Calculated properties

- surface-fluorinated α-Al2O3(0001), 10.2 F nm⁻², ligand transfer F* + SnCl4 → Cl* + SnFCl3, which hands Cl to a top Al atom (originally bonded to 2 O and 2 F), surface area of 1.37 nm² per cell: r2SCAN+rVV10 (remark: the starting site has a lower form) length of the newly formed Cl-Al bond in the product 2.06 Å
- α-AlF3(01-12) with one extra AlF3 formula unit, ligand transfer F* + AlCl(CH3)2 → Cl* + AlF(CH3)2, which hands Cl to the added Al atom (originally bonded to 5 F; already with 2 Cl in place of as many F), surface area of 1.92 nm² per cell: r2SCAN+rVV10 length of the newly formed Cl-Al bond in the product 2.39 Å